Calculated properties

* PtPb4 in P4/nbm: r²SCAN+rVV10 ΔH_f -0.16 eV per atom
* TiNiBe4 in F-43m: r²SCAN ΔH_f -0.26 eV per atom
* Si2SBr2 in Cmcm: r²SCAN+rVV10 ΔH_f -0.61 eV per atom
* Tb6MgO6Cl8 in P-4m2: r²SCAN+rVV10 ΔH_f -3.33 eV per atom
* PSCl in Cc: r²SCAN+D4 ΔH_f -0.45 eV per atom
* NiMn2F6 in R3: PBE+U ΔH_f -2.75 eV per atom
* CuTlGa2 in P4/nmm, no spin: r²SCAN ΔH_f 0.03 eV per atom
* CdP2 in I4122: r²SCAN+rVV10 ΔH_f -0.17 eV per atom
* Tl4V2O7 in P63mc: r²SCAN+rVV10 ΔH_f -1.80 eV per atom
* Ca2ReH7 in Imm2: r²SCAN ΔH_f -0.54 eV per atom
* 1T-Li2MnO2: r²SCAN ΔH_f -1.93 eV per atom
* GaNbOCl5 in P-1: r²SCAN ΔH_f -1.66 eV per atom
* LiPt2Ga in I4/mmm: r²SCAN ΔH_f -0.79 eV per atom
* KCl in P63/mmc: r²SCAN ΔH_f -2.17 eV per atom [measured: KCl (Fm-3m): formation enthalpy = -436.5 kJ/mol (298 K)]
* SrSeBr in P21/c: vdW-DF-cx ΔH_f -1.81 eV per atom
* SrLaAlO4 in I4mm: r²SCAN ΔH_f -3.46 eV per atom
* CuGeSiP3 in Cc: r²SCAN+rVV10 ΔH_f -0.20 eV per atom
* GaNbCl6 in R-3: r²SCAN+D4 ΔH_f -1.36 eV per atom
* SrCaPd2N2 in Pmmm: r²SCAN+rVV10 ΔH_f -0.61 eV per atom
* Zr2InH2 in I4/mmm: r²SCAN ΔH_f -0.52 eV per atom
* CdI2 in P42/nmc: optB86b-vdW ΔH_f -0.55 eV per atom [measured: CdI2 (hexagonal): formation enthalpy = -203.3 kJ/mol, or -0.7024 eV/atom (298 K)]
* Ga4SiS4 in Pa-3: r²SCAN+rVV10 ΔH_f -0.67 eV per atom
* Hg2P2O7·2H2O in P-1: r²SCAN+rVV10 ΔH_f -1.51 eV per atom
* RbHg2AsBr2 in Amm2: r²SCAN+rVV10 ΔH_f -0.76 eV per atom
* BeCN2 in Cmc21: HSE06 ΔH_f -0.54 eV per atom
* Tl2Sn in I4/mmm: r²SCAN ΔH_f 0.06 eV per atom
* V2BS in P63/mmc: r²SCAN ΔH_f -0.83 eV per atom
* Ta2CS2 in P63/mmc: r²SCAN+rVV10 ΔH_f -0.83 eV per atom
* NbMo2Ge in P42/mmc: r²SCAN ΔH_f -0.27 eV per atom
* LaCuAsI in P-3m1: r²SCAN ΔH_f -1.19 eV per atom
* Cs2As3 in Fmmm: r²SCAN+rVV10 ΔH_f -0.59 eV per atom
* SrSb2S2 in C2/m: r²SCAN ΔH_f -0.97 eV per atom